Simulation summary

HfZrO4 (space group Pc), La on Zr's site next to W on Hf's site, polar orthorhombic phase, Hf and Zr in alternate (001) planes, charge -1, spin 1, about C1 symmetry, nucleus: W with 7 O at 1.93 to 2.26 Å, part of the defect and with the most spin; hybrid DFT (HSE06) (remark: transition-metal guests' couplings missed their lab check; much of the isotropic part may be the PAW potential's error; the PAW potential made test molecules' isotropic parts too large; the orbital term is left out, and may be large; the isotropic part lacks core polarization; in a test radical the isotropic part was over 25% off the all-electron value); A_iso(¹⁸³W) -179 MHz